Calculated properties

crystal & theory & result \\
\hline
B11 AgTi & SCAN & DOS within ~0.2 eV of E$_{F}$ 0.381 states/eV per atom; average band velocity magnitude at E$_{F}$ 4.714 10⁵ m/s \\
B2 LaMg & DFT (PBEsol) & DOS within ~0.2 eV of E$_{F}$ 0.989 states/eV per atom; average band velocity magnitude at E$_{F}$ 3.722 10⁵ m/s; G$_{VRH}$ 20.85 GPa; E$_{VRH}$ 52.58 GPa; second-order elastic constant C$_{11}$ 47.36 GPa; second-order elastic constant C$_{12}$ 31.32 GPa \\